crystal & symmetry & theory & remark & highest phonon wavenumber at q = 0 (without LO–TO splitting) [1/cm] \\
\hline
W2CuYO8 & P2/c, no. 13 & DFT-HSE06 & without LO-TO splitting & 922 \\
CaLu$_2$O$_4$ & #62 & DFT-r2SCAN & without LO-TO splitting & 657 \\
Eu$_2$SiO$_4$ & #14 & DFT-r2SCAN & without LO-TO splitting & 951 \\
Ba$_3$In$_2$O$_6$ & #139 & r2SCANh & without LO-TO splitting & 577 \\